DFT results

Compound	Symmetry	System	Functional	Electron effective mass [m_0]
rock-salt MgO	-	+3% equibiaxial strain in (001), other strain components zero	RPBE+D3	0.33
YAlO3	P63/mmc	on the lattice of InAlO3	DFT (PBEsol)	0.42